{"compound": "(103)-oriented Cu6TlS4 surface", "space_group": "I4/mmm", "system": "top layer a half layer of Tl, then Cu", "method": "r²SCAN", "change in distance of the outermost Tl atoms from the slab midplane on relaxation [angstrom]": -0.13}